DFT results

ordered Ga0.125Al0.875N (space group Cm), molybdenum on the gallium site, ordered compound, μi set to the pure elements by HSE06 hybrid DFT (remark: a hybrid suits this metal reservoir poorly; not checked against measurements) -> formation energy in the -1 charge state with the Fermi level at the valence band maximum 7.89 eV, formation energy in the -2 charge state with the Fermi level at the valence band maximum 12.94 eV
alpha-gallium oxide (space group R-3c), tungsten interstitial, at the chemical-potential limit giving the lowest formation energy, Δμ(W) = 0 eV (elemental reference) by r²SCAN with HSE06 band edges (remark: a lower state may be missing; an unsure finite-size correction; not checked against measurements) -> formation energy in the +6 charge state with the Fermi level at the valence band maximum -11.82 eV, formation energy in the +5 charge state with the Fermi level at the valence band maximum -9.73 eV, formation energy in the +4 charge state with the Fermi level at the valence band maximum -7.37 eV, formation energy in the +3 charge state with the Fermi level at the valence band maximum -4.24 eV, defect formation energy with EF halfway between the VBM and CBM 1.87 eV
HfO2 (space group Pca21), interstitial Ta, in the growth that favours it most, with chemical potentials relative to the elements of 0 eV for Ta by r²SCAN with HSE06 band edges (remark: a lower state may be missing; an unsure finite-size correction; not checked against measurements) -> formation energy in the +5 charge state with the Fermi level at the valence band maximum -9.91 eV, formation energy in the +4 charge state with the Fermi level at the valence band maximum -7.24 eV, defect formation energy with EF halfway between the VBM and CBM 4.92 eV
MgAl2O4 spinel (space group Fd-3m), As on O's site, with the pure elements as reservoirs by HSE06 hybrid DFT (remark: not checked against measurements) -> formation energy in the -1 charge state with the Fermi level at the valence band maximum 14.46 eV
h-boron nitride (space group P63/mmc), oxygen on the nitrogen site, growth conditions chosen to minimise the dopant's formation energy, chemical potentials of -4.17 eV (O) and -2.61 eV (N) referenced to the elements by r²SCAN+rVV10 with HSE06 band edges (remark: not checked against measurements) -> formation energy in the +1 charge state with the Fermi level at the valence band maximum -1.54 eV, formation energy in the -1 charge state with the Fermi level at the valence band maximum 7.74 eV, defect formation energy with EF halfway between the VBM and CBM 1.21 eV
ordered PbZr0.5Ti0.5O3 (space group R3m), tungsten interstitial, at the chemical-potential limit giving the lowest formation energy, Δμ(W) = -2.56 eV (elemental reference) by r²SCAN with HSE06 band edges (remark: a lower state may be missing; not checked against measurements) -> formation energy in the +5 charge state with the Fermi level at the valence band maximum -5.10 eV, formation energy in the +4 charge state with the Fermi level at the valence band maximum -3.11 eV, formation energy in the +3 charge state with the Fermi level at the valence band maximum -0.75 eV, formation energy in the +2 charge state with the Fermi level at the valence band maximum 1.80 eV, formation energy in the +1 charge state with the Fermi level at the valence band maximum 4.51 eV, formation energy in the 0 charge state with the Fermi level at the valence band maximum 7.45 eV
hexagonal gallium nitride, erbium on the gallium site, Δμ_Er = 0 eV, Δμ_Ga = 0 eV, relative to the elemental phases by r²SCAN with HSE06 band edges (remark: the guest's 4f shell is frozen; not checked against measurements) -> formation energy in the 0 charge state with the Fermi level at the valence band maximum -1.06 eV, defect formation energy with EF halfway between the VBM and CBM -1.06 eV
ordered Hf0.5Zr0.5O2 (space group P21), titanium on the zirconium site, ordered alloy, under the most favorable growth conditions for the defect, Δμ_Ti = -7.8 eV and Δμ_Zr = -9.04 eV relative to the elemental phases by r²SCAN with HSE06 band edges (remark: not checked against measurements) -> formation energy in the +2 charge state with the Fermi level at the valence band maximum -1.12 eV, formation energy in the 0 charge state with the Fermi level at the valence band maximum 0.52 eV, formation energy in the -1 charge state with the Fermi level at the valence band maximum 4.49 eV, formation energy in the -2 charge state with the Fermi level at the valence band maximum 9.42 eV, defect formation energy with EF halfway between the VBM and CBM 0.52 eV